Simulation summary

crystal & symmetry & case & theory & remark & result \\
\hline
L12 NbRu3 & Pm-3m & Ta substituting for Nb, 1 in 8 & LDA & - & density of electronic states g(E) within roughly 0.4 eV on either side of the Fermi level 1.113 states/eV per atom \\
SrCu3 & R-3m & - & r²SCAN & - & density of electronic states g(E) within roughly 0.4 eV on either side of the Fermi level 0.376 states/eV per atom \\
Ti6Co7Al16 & Fm-3m & Zn substituting for Co (site 1 of 2), 1 in 7 & AM05 & - & density of electronic states g(E) within roughly 0.4 eV on either side of the Fermi level 0.565 states/eV per atom \\
MoAl4 & Cm & Sn substituting for Al (site 6 of 7), 1 in 24 & GAM & doubtful: this method may have relaxed the cell to another structure than the given one & density of electronic states g(E) within roughly 0.4 eV on either side of the Fermi level 0.342 states/eV per atom \\
Sc4CNO2 & I4/mmm & neutral C vacancy, 40-atom cell & r²SCAN & - & density of electronic states g(E) within roughly 0.4 eV on either side of the Fermi level 0.219 states/eV per atom \\
Cr₄AuGaC₂ & P6̄m2 & neutral carbon vacancy (V_{C}), 32-atom cell & HISS & - & density of electronic states g(E) within roughly 0.4 eV on either side of the Fermi level 0.361 states/eV per atom \\
Nb₈CN₃ & P3̄m1 & - & LDA & - & density of electronic states g(E) within roughly 0.4 eV on either side of the Fermi level 0.431 states/eV per atom \\
TiCu₂Al & P2/m & - & HSE06 & - & density of electronic states g(E) within roughly 0.4 eV on either side of the Fermi level 0.569 states/eV per atom \\
ordered VCl₁.₅Br₁.₅ & P6̄2m & - & r2SCAN+D3(BJ) & - & density of electronic states g(E) within roughly 0.4 eV on either side of the Fermi level 0.501 states/eV per atom; spin polarization around the Fermi energy 99.98 %; maximum local spin moment 1.940 μ_B \\
MoCo2Al & P4/mmm & - & r2SCAN+rVV10 & - & density of electronic states g(E) within roughly 0.4 eV on either side of the Fermi level 0.504 states/eV per atom \\
Ge₅Si₂C & Cmm2 & neutral germanium vacancy (V_{Ge}) (site 3 of 3), 32-atom cell & r²SCAN & - & density of electronic states g(E) within roughly 0.4 eV on either side of the Fermi level 0.224 states/eV per atom \\
TaSn2 & I4/mcm & Ga substituting for Sn, 1 in 16 & r²SCAN & - & density of electronic states g(E) within roughly 0.4 eV on either side of the Fermi level 0.460 states/eV per atom \\